GGA-PBE predicts that triclinic LaLuTa₂O₈ (space group P1̄, triclinic) (superlattice, 2/2 stacking) (remark: doubtful) has a hole mass (harmonic mean over directions) of 2.268 m_e.
GLLB-SC predicts that WMoSe2S2 (space group P-6m2) (4 + 4 superlattice) has a hole mass (harmonic mean over directions) of 0.841 m_e.
GGA-PBE gives cubic barium zirconate (remark: doubtful) a hole mass (harmonic mean over directions) of 1.266 m_e.
GGA-PBEsol predicts that orthorhombic ZnHgS₂ (space group Pmn2₁, orthorhombic) has a hole mass (harmonic mean over directions) of 0.187 m_e.
r²SCAN gives AlGaN2 (space group P-4m2) (4 + 4 superlattice) a hole mass (harmonic mean over directions) of 0.753 m_e.
WC predicts that monoclinic BaPBr (space group Cc, monoclinic) (remark: doubtful: the gap is so narrow that the bands may be inverted) has a hole mass (harmonic mean over directions) of 1.053 m_e.
PW91 predicts that anti-Ruddlesden-Popper Ca₄P₂O has a hole mass (harmonic mean over directions) of 0.523 m_e.
r²SCAN gives Zr2SnSiO8 (space group I-4m2) (remark: doubtful) a hole mass (harmonic mean over directions) of 3.483 m_e.
optB88-vdW predicts that Th2N2BrCl (space group P4mm) (1 + 1 superlattice) (remark: doubtful) has a hole mass (harmonic mean over directions) of 1.173 m_e.
GGA-PBEsol gives monoclinic InGaAl₂P₄ (space group Pm, monoclinic) (superlattice, 3/3 stacking) a hole mass (harmonic mean over directions) of 0.358 m_e.
r²SCAN predicts that tetragonal NaAgSe (space group P4/mmm, tetragonal) (superlattice, 2/2 stacking) has a hole mass (harmonic mean over directions) of 0.383 m_e.
r2SCAN+rVV10 predicts that tetragonal In₂PAs (space group P4̄m2, tetragonal) has a hole mass (harmonic mean over directions) of 0.100 m_e.
GGA-PBEsol gives triclinic In₂MgZnSi₂N₆ (space group P1, triclinic) (superlattice, 1/1 stacking) (remark: doubtful) a hole mass (harmonic mean over directions) of 0.901 m_e.
GGA-PBE gives CdMgZn2Se4 (space group P-42m) a hole mass (harmonic mean over directions) of 0.277 m_e.
GGA-PBEsol gives trigonal HfGeSi₄C₆ (space group P3m1, trigonal) (superlattice, 1/1 stacking) a hole mass (harmonic mean over directions) of 0.631 m_e.
r²SCAN gives HfZrSnSiO8 (space group Pmm2) (2 + 2 superlattice) (remark: doubtful) a hole mass (harmonic mean over directions) of 1.529 m_e.